{"compound": "In1 Zn1", "space_group": "Pmmn", "method": "HSE06", "electronic DOS in a window of about ±0.2 eV centered on the Fermi energy [states/eV per atom]": 0.297, "average electron speed at the Fermi level [10⁵ m/s]": 13.42}
{"compound": "Ni2B", "space_group": "C2/m", "method": "AM05", "electronic DOS in a window of about ±0.2 eV centered on the Fermi energy [states/eV per atom]": 0.465}
{"compound": "Hf1 Mo1 N4 Zr2", "space_group": "P-6m2", "method": "r²SCAN+SOC", "electronic DOS in a window of about ±0.2 eV centered on the Fermi energy [states/eV per atom]": 0.460}
{"compound": "In4SSe3Te2", "space_group": "R3m", "system": "on the lattice of Sb4SSe3Te2", "method": "r²SCAN+D4", "electronic DOS in a window of about ±0.2 eV centered on the Fermi energy [states/eV per atom]": 0.150}
{"compound": "Al1 As1 B1 Sb1", "space_group": "Pmm2", "system": "(001) biaxial strain, ε = -0.5%", "method": "PBEsol", "electronic DOS in a window of about ±0.2 eV centered on the Fermi energy [states/eV per atom]": 0.088, "E_strained − E_unstrained [meV per atom]": 0.492, "mean in-plane normal stress in the tension-positive convention [GPa]": -0.710}
{"compound": "In1 La2 Si1", "space_group": "Fm-3m", "system": "lattice fixed to that of La2InGa", "method": "N12-SX", "electronic DOS in a window of about ±0.2 eV centered on the Fermi energy [states/eV per atom]": 0.603, "average electron speed at the Fermi level [10⁵ m/s]": 5.444}
{"compound": "Rh1 Ti2", "space_group": "I4/mmm", "system": "(100) biaxial strain, ε = +1%", "method": "r²SCAN+D3(BJ)-ATM", "electronic DOS in a window of about ±0.2 eV centered on the Fermi energy [states/eV per atom]": 0.439, "average electron speed at the Fermi level [10⁵ m/s]": 4.300, "E_strained − E_unstrained [meV per atom]": 3.088, "mean in-plane normal stress in the tension-positive convention [GPa]": 3.219}
{"compound": "Hf1 N4 Nb1 Zr2", "space_group": "Pmmm", "method": "HSE06", "electronic DOS in a window of about ±0.2 eV centered on the Fermi energy [states/eV per atom]": 0.285}
{"compound": "Au3Cu5", "space_group": "Cmmm", "system": "-2.4% biaxial strain in the (001) plane", "method": "r2SCAN", "electronic DOS in a window of about ±0.2 eV centered on the Fermi energy [states/eV per atom]": 0.304, "E_strained − E_unstrained [meV per atom]": 7.512, "mean in-plane normal stress in the tension-positive convention [GPa]": -3.834}
{"compound": "HfZrSe2Te2", "space_group": "Pm", "method": "BEEF-vdW", "electronic DOS in a window of about ±0.2 eV centered on the Fermi energy [states/eV per atom]": 0.191}
{"compound": "Au1 Zr1", "space_group": "P4/nmm", "method": "MS-B86bl", "electronic DOS in a window of about ±0.2 eV centered on the Fermi energy [states/eV per atom]": 0.534, "average electron speed at the Fermi level [10⁵ m/s]": 4.949}
{"compound": "Ag1 Sb1", "space_group": "P21/m", "method": "HSE06", "electronic DOS in a window of about ±0.2 eV centered on the Fermi energy [states/eV per atom]": 0.331, "average electron speed at the Fermi level [10⁵ m/s]": 10.40}
{"compound": "ZrAgGa", "space_group": "P-6m2", "system": "on the lattice of ZrAgAl", "method": "LDA+SOC", "electronic DOS in a window of about ±0.2 eV centered on the Fermi energy [states/eV per atom]": 0.705, "average electron speed at the Fermi level [10⁵ m/s]": 3.669}
{"compound": "Al3 In2 N4 Sb1", "space_group": "Cm", "method": "r2SCAN", "electronic DOS in a window of about ±0.2 eV centered on the Fermi energy [states/eV per atom]": 0.152}
{"compound": "Cu3 Ta1 Zn2", "space_group": "P4/mmm", "method": "LDA", "electronic DOS in a window of about ±0.2 eV centered on the Fermi energy [states/eV per atom]": 0.410}
{"compound": "C1 O1 V2", "space_group": "I41/amd", "system": "lattice fixed to that of Ti2CO", "method": "HSE06", "electronic DOS in a window of about ±0.2 eV centered on the Fermi energy [states/eV per atom]": 0.621}